Simulation summary

* platinum digermanide (PtGe2) in P-1, triclinic: r²SCAN imaginary part of the interband dielectric function at 3 eV 19, imaginary part of the interband dielectric function at 5 eV 10
* Ru2Ca2CAs2 in C2/m, monoclinic: r²SCAN imaginary part of the interband dielectric function at 0.5 eV 25, imaginary part of the interband dielectric function at 0.75 eV 18, imaginary part of the interband dielectric function at 1 eV 14, imaginary part of the interband dielectric function at 1.25 eV 16, imaginary part of the interband dielectric function at 1.5 eV 12, imaginary part of the interband dielectric function at 2 eV 15
* Bi2Pd7Te2 in C2/m, monoclinic: r²SCAN imaginary part of the interband dielectric function at 0.5 eV 65, imaginary part of the interband dielectric function at 0.75 eV 51, imaginary part of the interband dielectric function at 1 eV 36, imaginary part of the interband dielectric function at 1.25 eV 28, imaginary part of the interband dielectric function at 1.5 eV 23, imaginary part of the interband dielectric function at 2 eV 18
* PdRu6Ta5 in Immm, orthorhombic: r²SCAN imaginary part of the interband dielectric function at 0.5 eV 53, imaginary part of the interband dielectric function at 0.75 eV 37, imaginary part of the interband dielectric function at 1 eV 26, imaginary part of the interband dielectric function at 1.25 eV 27, imaginary part of the interband dielectric function at 1.5 eV 27, imaginary part of the interband dielectric function at 2 eV 31